First-principles data

With r2SCAN, we obtain for S bound to the N vacancy in tantalum(III) nitride (TaN) in P-6m2, no. 187 (remark: not checked against measurements; the small cell strains the interstitial, raising its energy) a log10 of the vacancies per host atom needed to trap half of the S (100 °C) of -120.4, a log10 of the vacancies per host atom needed to trap half of the S (400 °C) of -66.5 and a log10 of the vacancies per host atom needed to trap half of the S (800 °C) of -41.6.